First-principles data

According to HSE, a Rh atom occupying a Ti lattice site in rutile TiO₂ (charge +1, spin 1, about Cs symmetry, nucleus: Ti with 6 O at 1.82 to 2.16 Å, 3.66 Å from the atom with the most spin, mean of 2 alike) (remark: not checked against measurements) has an e²qQ/h of ⁴⁷Ti of -26.1 MHz and an asymmetry parameter η of 0.67.